Simulation summary

## H4MnPO5F (P-1), neutral O vacancy (site 5 of 5), 24-atom cell
TASK results
total spin moment ms of the cell: 10 Bohr magnetons
maximum local spin moment: 4.676 Bohr magnetons